Calculated properties

Compound  Symmetry  Theory  Remark  Result
Cl<sub>4</sub>I<sub>2</sub>Sr<sub>3</sub>  No. 166  r²SCAN+rVV10  -  energy of formation -2.6 eV per atom
Ce<sub>3</sub>O<sub>8</sub>Pu  No. 65  r²SCAN  -  theoretical least direct gap 0.98 eV
CuFe<sub>2</sub>S<sub>4</sub>Tl  No. 42  a study of an altermagnet's splitting in HSE06 (with r²SCAN+rVV10's k-mesh correction)  from a coarse k-mesh  mean altermagnetic splitting in HSE06 0.090 eV
KCl2  R-3m  r²SCAN  -  theoretical band gap 2.9 eV